Task: estimate the optB86b-vdW result for a free-standing 2D crystal of tin telluride (SnTe5) (remark: doubtful: it includes the strain energy of another functional's geometry).
Answer: formation enthalpy 0.20 eV per atom

Q: What does PBE give for NaCl-type NaI?
A: The directional harmonic mean hole mass ⟨1/mh*⟩⁻¹ is 0.777 m₀.